First-principles data

DFT (r2SCAN) gives La2NiScSe5 [Cmc21] a dNN(Ni–Se) of 2.37 Å, a dNN(Sc–Se) of 2.67 Å and a dNN(La–Se) of 3.02 Å.
DFT (r2SCAN) gives Ba4ONF2 [P2/m, No. 10] a dNN(Ba–N) of 2.70 Å, a dNN(Ba–O) of 2.74 Å and a dNN(Ba–F) of 2.85 Å.
DFT (r2SCAN) predicts that ZrPtSi [Pnma] has a dNN(Pt–Si) of 2.48 Å and a dNN(Zr–Si) of 2.77 Å.
DFT (r2SCAN) predicts that rubidium beryllium indium fluoride (RbBeInF4) [P21/m, No. 11] has a dNN(Be–F) of 1.55 Å, a dNN(In–F) of 2.33 Å and a dNN(Rb–F) of 2.80 Å.
DFT (r2SCAN) gives Zr6CoAu2 intermetallic [P-62m, No. 189] a dNN(Zr–Co) of 2.54 Å and a dNN(Zr–Au) of 2.94 Å.
DFT (r2SCAN) gives PbPdUO6 [P-31c] a dNN(Pd–O) of 2.01 Å, a dNN(U–O) of 2.09 Å and a dNN(Pb–O) of 2.52 Å.
r2SCAN+U gives potassium strontium uranium chloride (K2SrUCl8) [P2/m, No. 10] a dNN(U–Cl) of 2.61 Å, a dNN(Sr–Cl) of 2.77 Å and a dNN(K–Cl) of 2.99 Å.
r2SCAN+rVV10 predicts that cesium indium bromide (Cs4InBr6) [P4/mnc, No. 128] has a dNN(In–Br) of 2.84 Å and a dNN(Cs–Br) of 3.56 Å.